First-principles data

Task: estimate the PBEsol+DMFT result for orthorhombic Ga<sub>2</sub>Cu<sub>4</sub>AgLiS<sub>8</sub> in Amm2.
Answer: largest long-lived d-shell local moment in the paramagnetic state 0.034 Bohr magnetons, maximum instantaneous local moment of a d shell 0.485 Bohr magnetons and quasiparticle mass enhancement 1.024

Task: estimate the PBEsol+DMFT result for orthorhombic AlNi<sub>3</sub>Co<sub>3</sub>Nb in Amm2.
Answer: largest long-lived d-shell local moment in the paramagnetic state 0.490 Bohr magnetons and maximum instantaneous local moment of a d shell 1.736 Bohr magnetons

Q: What does PBEsol+DMFT give for L21 Co<sub>2</sub>MnGe?
A: The largest long-lived d-shell local moment in the paramagnetic state is 3.366 Bohr magnetons and the maximum instantaneous local moment of a d shell is 3.553 Bohr magnetons.

Task: estimate the PBEsol+DMFT result for the (11-20) face of trigonal CuSrO<sub>6</sub>I in P312 (slab thickness = 5.1 Å).
Answer: largest long-lived d-shell local moment in the paramagnetic state 0.000 Bohr magnetons and maximum instantaneous local moment of a d shell 0.782 Bohr magnetons

Task: estimate the PBEsol+DMFT result for rhombohedral Ni<sub>9</sub>LuYMg in R3m.
Answer: largest long-lived d-shell local moment in the paramagnetic state 0.162 Bohr magnetons, maximum instantaneous local moment of a d shell 1.014 Bohr magnetons and quasiparticle mass enhancement 1.672

Q: What does PBEsol+DMFT give for monoclinic TiSn<sub>2</sub>Te<sub>2</sub>Se<sub>4</sub> in C2/m?
A: The largest long-lived d-shell local moment in the paramagnetic state is 0.159 Bohr magnetons, the maximum instantaneous local moment of a d shell is 1.489 Bohr magnetons and the quasiparticle mass enhancement is 1.052.

Task: estimate the PBEsol+DMFT result for a sheet of PbMnBr4 in P2/m (3 layers).
Answer: largest long-lived d-shell local moment in the paramagnetic state 4.884 Bohr magnetons and maximum instantaneous local moment of a d shell 4.895 Bohr magnetons

Q: What does PBEsol+DMFT give for Ti substituting for Mg in chalcopyrite magnesium germanium diarsenide (1/8 substitution)?
A: The largest long-lived d-shell local moment in the paramagnetic state is 1.846 Bohr magnetons and the maximum instantaneous local moment of a d shell is 2.157 Bohr magnetons.

Task: estimate the PBEsol+DMFT result for W substituting for V (12-fold site) in V5Sb4 in I4/m (1 in 15).
Answer: largest long-lived d-shell local moment in the paramagnetic state 0.407 Bohr magnetons and maximum instantaneous local moment of a d shell 2.000 Bohr magnetons

Q: What does PBEsol+DMFT give for Re substituting for Mn in tetragonal Mn<sub>4</sub>YLaSi<sub>4</sub> in P4/mmm (1/12 substitution)?
A: The largest long-lived d-shell local moment in the paramagnetic state is 2.530 Bohr magnetons and the maximum instantaneous local moment of a d shell is 2.949 Bohr magnetons.

Q: What does PBEsol+DMFT give for Sn substituting for Ge in YFeGe in I4/mmm (1 in 10)?
A: The largest long-lived d-shell local moment in the paramagnetic state is 0.469 Bohr magnetons and the maximum instantaneous local moment of a d shell is 1.815 Bohr magnetons.

Task: estimate the PBEsol+DMFT result for tetragonal Al<sub>2</sub>Co<sub>2</sub>RhRuTi<sub>2</sub> in P-4m2.
Answer: largest long-lived d-shell local moment in the paramagnetic state 0.289 Bohr magnetons, maximum instantaneous local moment of a d shell 1.550 Bohr magnetons and quasiparticle mass enhancement 1.393

Q: What does PBEsol+DMFT give for a neutral Mo-on-Ni antisite in double perovskite Ba2MoNiO6 in Fm-3m (40-atom cell) (remark: not the ground state)?
A: The largest long-lived d-shell local moment in the paramagnetic state is 1.867 Bohr magnetons and the maximum instantaneous local moment of a d shell is 2.231 Bohr magnetons.

Q: What does PBEsol+DMFT give for AgMnSnSe4 in Imma?
A: The largest long-lived d-shell local moment in the paramagnetic state is 3.235 Bohr magnetons and the maximum instantaneous local moment of a d shell is 3.475 Bohr magnetons.

Task: estimate the PBEsol+DMFT result for the (0001) face of trigonal Ag<sub>3</sub>Rh<sub>2</sub>Mg<sub>4</sub> in P-3m1 (slab thickness = 8.4 Å).
Answer: largest long-lived d-shell local moment in the paramagnetic state 0.027 Bohr magnetons, maximum instantaneous local moment of a d shell 0.934 Bohr magnetons and quasiparticle mass enhancement 1.040

Q: What does PBEsol+DMFT give for the (110) face of tetragonal AlMnSi in I4mm (slab thickness = 8.5 Å)?
A: The largest long-lived d-shell local moment in the paramagnetic state is 2.284 Bohr magnetons and the maximum instantaneous local moment of a d shell is 2.801 Bohr magnetons.

Q: What does PBEsol+DMFT give for a neutral Ge vacancy defect in rhombohedral Ni<sub>3</sub>Mn<sub>2</sub>Ge in R-3m (supercell of 24 atoms)?
A: The largest long-lived d-shell local moment in the paramagnetic state is 3.781 Bohr magnetons and the maximum instantaneous local moment of a d shell is 3.891 Bohr magnetons.

Q: What does PBEsol+DMFT give for rhombohedral SnMnAgTlBr<sub>6</sub> in R3?
A: The largest long-lived d-shell local moment in the paramagnetic state is 4.838 Bohr magnetons and the maximum instantaneous local moment of a d shell is 4.855 Bohr magnetons.

Q: What does PBEsol+DMFT give for orthorhombic AuPd<sub>2</sub>Ta in Fmmm?
A: The largest long-lived d-shell local moment in the paramagnetic state is 0.000 Bohr magnetons, the maximum instantaneous local moment of a d shell is 0.769 Bohr magnetons and the quasiparticle mass enhancement is 1.010.

Task: estimate the PBEsol+DMFT result for L12 Ir<sub>3</sub>Ti in Pm-3m.
Answer: largest long-lived d-shell local moment in the paramagnetic state 0.052 Bohr magnetons and maximum instantaneous local moment of a d shell 1.567 Bohr magnetons

Task: estimate the PBEsol+DMFT result for trigonal FeRbO<sub>6</sub>I in P312.
Answer: largest long-lived d-shell local moment in the paramagnetic state 2.027 Bohr magnetons and maximum instantaneous local moment of a d shell 2.340 Bohr magnetons

Q: What does PBEsol+DMFT give for full-Heusler Fe<sub>2</sub>MnSi?
A: The largest long-lived d-shell local moment in the paramagnetic state is 2.668 Bohr magnetons and the maximum instantaneous local moment of a d shell is 3.012 Bohr magnetons.

Q: What does PBEsol+DMFT give for a neutral Ge vacancy defect in cubic AlV<sub>6</sub>Ge in Pm-3 (supercell of 32 atoms)?
A: The largest long-lived d-shell local moment in the paramagnetic state is 0.477 Bohr magnetons and the maximum instantaneous local moment of a d shell is 1.954 Bohr magnetons.

Task: estimate the PBEsol+DMFT result for a neutral Zr vacancy defect in rhombohedral Nb<sub>5</sub>ZrN<sub>6</sub> in R32 (supercell of 48 atoms).
Answer: largest long-lived d-shell local moment in the paramagnetic state 0.098 Bohr magnetons and maximum instantaneous local moment of a d shell 1.576 Bohr magnetons

Q: What does PBEsol+DMFT give for monoclinic Pd<sub>8</sub>Si<sub>2</sub>S in C2/m?
A: The largest long-lived d-shell local moment in the paramagnetic state is 0.025 Bohr magnetons, the maximum instantaneous local moment of a d shell is 0.724 Bohr magnetons and the quasiparticle mass enhancement is 1.030.

Task: estimate the PBEsol+DMFT result for Mg substituting for Ti in cubic PdTi<sub>6</sub>Sb in Pm-3 (16.7% Mg doping).
Answer: largest long-lived d-shell local moment in the paramagnetic state 0.299 Bohr magnetons and maximum instantaneous local moment of a d shell 1.720 Bohr magnetons

Q: What does PBEsol+DMFT give for the (11-20) face of rhombohedral Ti<sub>4</sub>C<sub>3</sub>O in R-3m (slab thickness = 4.6 Å)?
A: The largest long-lived d-shell local moment in the paramagnetic state is 0.076 Bohr magnetons, the maximum instantaneous local moment of a d shell is 1.551 Bohr magnetons and the quasiparticle mass enhancement is 1.135.

Task: estimate the PBEsol+DMFT result for the (001) face of tetragonal Ru<sub>2</sub>W in I4<sub>1</sub>/amd (slab thickness = 5.9 Å).
Answer: largest long-lived d-shell local moment in the paramagnetic state 0.172 Bohr magnetons, maximum instantaneous local moment of a d shell 1.569 Bohr magnetons and quasiparticle mass enhancement 1.156

Task: estimate the PBEsol+DMFT result for tetragonal ZnNi<sub>4</sub> in I4/m.
Answer: largest long-lived d-shell local moment in the paramagnetic state 0.221 Bohr magnetons, maximum instantaneous local moment of a d shell 0.999 Bohr magnetons and quasiparticle mass enhancement 2.033

Task: estimate the PBEsol+DMFT result for a neutral Ni vacancy (site 3 of 3) in IrCo6Ni5 in Cmmm (36-atom cell).
Answer: largest long-lived d-shell local moment in the paramagnetic state 1.110 Bohr magnetons and maximum instantaneous local moment of a d shell 1.720 Bohr magnetons

Q: What does PBEsol+DMFT give for rhombohedral FeLa<sub>2</sub>LiO<sub>6</sub> in R-3 (remark: not the ground state)?
A: The largest long-lived d-shell local moment in the paramagnetic state is 2.840 Bohr magnetons and the maximum instantaneous local moment of a d shell is 3.107 Bohr magnetons.

Q: What does PBEsol+DMFT give for a neutral Sn vacancy defect in tetragonal Sn<sub>2</sub>Pt<sub>9</sub>Mn in P4/mmm (supercell of 24 atoms)?
A: The largest long-lived d-shell local moment in the paramagnetic state is 4.077 Bohr magnetons and the maximum instantaneous local moment of a d shell is 4.160 Bohr magnetons.